First-principles data

scalar-relativistic MP2 predicts that an isolated system of one neutral molybdenum atom and one neutral hafnium atom (lowest electronic state found, spin-unrestricted) (remark: less sure, as one determinant describes the pair poorly; unlike r2SCAN's) has a 2M_S at R = 1.8 Å of 0.00 and a 2M_S at R = 2.2 Å of 0.00.
HSE06 predicts that Sn on Te's site in alpha-As2Te3 (C2/m) (on the 4i site with 3 As neighbours at a mean 2.80 Å) (remark: a further charge may be stable; a charge may not be stable; this method missed its lab check) has a lowest charge state that is stable of -2 e.